{"compound": "hexagonal La2O3", "system": "uniaxially strained by -1.5% along [1-100]", "method": "MACE-MPA-0 (machine-learned potential)", "energy difference ΔE with respect to the unstrained lattice [meV per atom]": 0.677, "uniaxial stress σ (positive in tension) [GPa]": -0.899}
{"compound": "tetragonal CuAgTi2", "space_group": "P4mm", "system": "-0.75% (001) biaxial strain", "method": "DFT (PBEsol)", "remark": "doubtful: it includes the strain energy of another functional's geometry", "energy difference ΔE with respect to the unstrained lattice [meV per atom]": -1.781}
{"compound": "monoclinic In6Se7", "space_group": "P2_1/m", "system": "uniaxially strained by -1% along [100]", "method": "DFT (PBEsol)", "energy difference ΔE with respect to the unstrained lattice [meV per atom]": 0.422, "uniaxial stress σ (positive in tension) [GPa]": -0.537}
{"compound": "baddeleyite (ZrO2)", "system": "+1.5% (001) biaxial strain", "method": "rigid-ion Morse (force field)", "energy difference ΔE with respect to the unstrained lattice [meV per atom]": 8.764, "⟨σ∥⟩ (tension positive) [GPa]": 7.848}
{"compound": "monoclinic Ag2Te", "system": "+0.75% (001) biaxial strain", "method": "SevenNet-l3i5 (machine-learned potential)", "energy difference ΔE with respect to the unstrained lattice [meV per atom]": 0.496, "⟨σ∥⟩ (tension positive) [GPa]": 0.447}
{"compound": "monoclinic Al2Ga3ScN6", "space_group": "Cm", "system": "uniaxially strained by +0.75% along [100]", "method": "PET-OMAD-S (machine-learned potential)", "energy difference ΔE with respect to the unstrained lattice [meV per atom]": 0.436, "uniaxial stress σ (positive in tension) [GPa]": 1.615}
{"compound": "orthorhombic Cu2CsCl3", "space_group": "Cmcm", "system": "biaxially strained by +1.6% in the (001) plane, cell otherwise fixed", "method": "DFT (r2SCAN)", "energy difference ΔE with respect to the unstrained lattice [meV per atom]": 0.686, "⟨σ∥⟩ (tension positive) [GPa]": 0.413}
{"compound": "trigonal ordered Ga0.75Al0.25N", "space_group": "P3m1", "system": "shear strain of +3.6% between the [0001] and [1-100] directions", "method": "CHGNet 0.3.0 (machine-learned potential)", "energy difference ΔE with respect to the unstrained lattice [meV per atom]": 2.778, "stress in shear [GPa]": 2.136}
{"compound": "Ge3Si", "space_group": "P3m1", "system": "-1.5% biaxial strain in the (0001) plane", "method": "DFT (r2SCAN)", "energy difference ΔE with respect to the unstrained lattice [meV per atom]": 6.970, "⟨σ∥⟩ (tension positive) [GPa]": -3.144}
{"compound": "monoclinic Rb2N2O3Se2S", "space_group": "Pm", "system": "-0.8% (001) biaxial strain", "method": "DFT (PBEsol)", "energy difference ΔE with respect to the unstrained lattice [meV per atom]": 0.371, "⟨σ∥⟩ (tension positive) [GPa]": -0.163}
{"compound": "rhombohedral ordered Zn0.5Cd0.5SnO3", "space_group": "R3", "system": "uniaxially strained by +3.6% along [0001]", "method": "PET-MAD-S 1.6+D3(BJ) (machine-learned potential)", "energy difference ΔE with respect to the unstrained lattice [meV per atom]": 7.266, "uniaxial stress σ (positive in tension) [GPa]": 5.358}
{"compound": "rhombohedral Ga3In4PAs6", "space_group": "R3m", "system": "-1.5% [0001] uniaxial strain, lateral dimensions fixed", "method": "PET-OMat-S (machine-learned potential)", "energy difference ΔE with respect to the unstrained lattice [meV per atom]": 2.088, "uniaxial stress σ (positive in tension) [GPa]": -1.670}